Calculations on an O atom (bonded to 2 Ga and 1 Zn; 3.16 Å from the defect) at interstitial H (charge -1; as H on metal; nearest metals Zn at 1.7 Å, In at 1.9 Å, Zn at 3.0 Å, Ga at 3.3 Å and Ga at 3.5 Å) in amorphous InGaZnO4 of low density (5.53 g/cm³) with HSE06 on r²SCAN geometries (remark: such values missed their lab check; a learned potential made the glass; usually not the lowest form at this charge) yield a quadrupole coupling C_Q of ¹⁷O of 4.82 MHz.
Calculations on an O atom (bonded to 3 In and 1 Ga at 2.00 to 2.29 Å) in amorphous 2:1:1 indium-gallium-zinc oxide (quenched sample no. 6, free of defects) with LAK on r²SCAN geometries (remark: such values missed their lab check; a learned potential made the glass) yield a quadrupole coupling C_Q of ¹⁷O of 1.28 MHz.